Crystal; System; Method; Remark; Calculated occupied–unoccupied gap of the doped cell on the sampled k-grid [eV]
hafnium-doped 2H-MoSe2 (P63/mmc) at a doping level of 6.7×10²⁰ atoms/cm³ (4.17% Mo-site substitution); layered crystal in bulk form, neutral dopant superlattice, r2SCAN+rVV10 cell parameters of the undoped host, SOC excluded; HSE06 on r2SCAN+rVV10 geometries; "not checked against measurements; its carriers are neither clearly free nor bound"; 0.121